DFT results

We ran r2SCAN+rVV10//rev-vdW-DF2 on Mo(acac)3* on Mo(110) with 14.3 Zn* per nm² (1.75 nm² cell, acac: acetylacetonate) (remark: the same calculation in rev-vdW-DF2 missed its lab check on clean surfaces; it binds differently on the clean surface) and found that its change in adsorption energy relative to the clean surface (positive = weaker binding) is 6.50 eV.

We ran optB88-vdW//rev-vdW-DF2 on SiH2Cl2/Si-terminated Mo3Si(110) with an Mo precoverage of 17.7 nm⁻² (1.35 nm² cell) (remark: the same calculation in rev-vdW-DF2 missed its lab check on clean surfaces; an adsorbed state may be short-lived; it may split as it lands; it binds differently on the clean surface) and found that its change in adsorption energy relative to the clean surface (positive = weaker binding) is 0.19 eV.

When Al(CH3)3 adsorbed on Rh(111) precovered with 1.3 hfac per nm² (1.57 nm² cell, hfac: hexafluoroacetylacetonate) is calculated with r2SCAN+rVV10//rev-vdW-DF2 (remark: the same calculation in rev-vdW-DF2 missed its lab check on clean surfaces; an adsorbed state may be short-lived; the slab's lower magnetic state isn't used; the clean surface's cell may differ in width), the change in adsorption energy relative to the clean surface (positive = weaker binding) is -0.15 eV.

When SiH2Cl2 on Ru/Si-terminated RuSi(110) (CsCl type) with 7.2 Cl/nm² precoverage (0.97 nm² cell) is calculated with optB88-vdW//rev-vdW-DF2 (remark: the same calculation in rev-vdW-DF2 missed its lab check on clean surfaces; the layer rearranges into a higher form than its reference, and a lower one may exist; an adsorbed state may be short-lived; it may split as it lands), the change in adsorption energy relative to the clean surface (positive = weaker binding) is 1.06 eV.

We ran RPBE//rev-vdW-DF2 on AlH(CH3) adsorbed on Al/Sc-terminated Al3Sc(111) precovered with 2.5 (MeCp) per nm² (2.03 nm² cell) (remark: the same calculation in rev-vdW-DF2 missed its lab check on clean surfaces; the surface itself rearranges; an adsorbed state may be short-lived; may include a further rebuilding of the surface; the clean surface's cell may differ in width) and found that its change in adsorption energy relative to the clean surface (positive = weaker binding) is 0.56 eV.

When NbI5 adsorbed on Si-terminated NbSi2(10-12) precovered with 7.8 Cl per nm² (1.53 nm² cell) is calculated with rev-vdW-DF2 (remark: this method missed its lab check on clean surfaces; the surface itself rearranges; the layer rearranges into a lower form than its reference; an adsorbed state may be short-lived; it may split as it lands; the layer has a lower arrangement that the search missed; it binds differently on the clean surface), the change in adsorption energy relative to the clean surface (positive = weaker binding) is 2.93 eV.

When SiH3N(CH3)2* on Si-terminated IrSi(011) (b < a < c) at a preadsorbed Cl coverage of 7.6 nm⁻² (1.57 nm² cell) is calculated with r2SCAN+rVV10//rev-vdW-DF2 (remark: the same calculation in rev-vdW-DF2 missed its lab check on clean surfaces; it may split as it lands; a pose with a barely broken bond is lower; an adsorbed state may be short-lived; it binds differently on the clean surface), the change in adsorption energy relative to the clean surface (positive = weaker binding) is 1.33 eV.

When (CH3)3CNH2 adsorbed on Ir(111) precovered with 1.9 (Cp) per nm² (1.61 nm² cell) is calculated with RPBE//rev-vdW-DF2 (remark: the same calculation in rev-vdW-DF2 missed its lab check on clean surfaces; the layer has a lower arrangement that the search missed; the clean surface's cell may differ in width), the change in adsorption energy relative to the clean surface (positive = weaker binding) is 0.45 eV.

When Ni(dmap)2 adsorbed on Ni/Si-terminated NiSi(111) precovered with 2.6 H per nm² (1.54 nm² cell, dmap: 1-dimethylamino-2-propoxide) is calculated with r2SCAN+rVV10//rev-vdW-DF2 (remark: the same calculation in rev-vdW-DF2 missed its lab check on clean surfaces; an adsorbed state may be short-lived), the change in adsorption energy relative to the clean surface (positive = weaker binding) is 0.79 eV.

We ran RPBE//rev-vdW-DF2 on AlH(CH3)2* on I-precovered Al-terminated γ-TiAl(110) (7.3 I per nm²) (1.37 nm² cell) (remark: the same calculation in rev-vdW-DF2 missed its lab check on clean surfaces; the surface itself rearranges; the layer rearranges into a lower form than its reference; an adsorbed state may be short-lived; the layer has a lower arrangement that the search missed; the search may have missed a lower arrangement of the layer; may include a further rebuilding of the surface; it binds differently on the clean surface) and found that its change in adsorption energy relative to the clean surface (positive = weaker binding) is 0.71 eV.

When N2H4 adsorbed on Ru(10-15) precovered with 0.6 cymene per nm² (1.69 nm² cell, cymene: p-cymene) is calculated with r2SCAN+rVV10//rev-vdW-DF2 (remark: the same calculation in rev-vdW-DF2 missed its lab check on clean surfaces; the search may have missed a lower arrangement of the layer; the clean surface's cell may differ in width), the change in adsorption energy relative to the clean surface (positive = weaker binding) is 0.20 eV.

We ran rev-vdW-DF2 on SiH3Cl/Si-terminated CoSi2(111) with an Co precoverage of 5.4 nm⁻² (1.12 nm² cell) (remark: this method missed its lab check on clean surfaces; an adsorbed state may be short-lived; it may split as it lands; it binds differently on the clean surface) and found that its change in adsorption energy relative to the clean surface (positive = weaker binding) is -2.05 eV.

We ran optB88-vdW//rev-vdW-DF2 on Al(C2H5)3 on Al/Ir-terminated IrAl(110) with 3.9 preadsorbed C2H5 per nm² (1.02 nm² cell) (remark: the same calculation in rev-vdW-DF2 missed its lab check on clean surfaces; an adsorbed state may be short-lived; it may split as it lands; a bond is so stretched that an adsorbate may be little more than its pieces) and found that its change in adsorption energy relative to the clean surface (positive = weaker binding) is 0.87 eV.

When TiBr4 adsorbed on Si-terminated C54-TiSi2(111) precovered with 5.9 I per nm² (1.36 nm² cell) is calculated with RPBE//rev-vdW-DF2 (remark: the same calculation in rev-vdW-DF2 missed its lab check on clean surfaces; an adsorbed state may be short-lived; the layer has a lower arrangement that the search missed; it binds differently on the clean surface), the change in adsorption energy relative to the clean surface (positive = weaker binding) is -0.02 eV.

When Ni(CH2CHCH) adsorbed on Al/Ni-terminated NiAl(110) precovered with 6.4 Al(CH3) per nm² (0.94 nm² cell) is calculated with RPBE//rev-vdW-DF2 (remark: the same calculation in rev-vdW-DF2 missed its lab check on clean surfaces; the layer rearranges into a higher form than its reference, and a lower one may exist; an adsorbed state may be short-lived; it binds differently on the clean surface), the change in adsorption energy relative to the clean surface (positive = weaker binding) is 1.04 eV.

We ran RPBE//rev-vdW-DF2 on Al(CH3)2Cl/Al-terminated Al3Ti(110) with an F precoverage of 15.0 nm⁻² (1.4 nm² cell) (remark: the same calculation in rev-vdW-DF2 missed its lab check on clean surfaces; the surface itself rearranges; the layer rearranges into a higher form than its reference, and a lower one may exist; an adsorbate has partly split; an adsorbed state may be short-lived; the layer has a lower arrangement that the search missed; may include a further rebuilding of the surface; it binds differently on the clean surface) and found that its change in adsorption energy relative to the clean surface (positive = weaker binding) is -0.16 eV.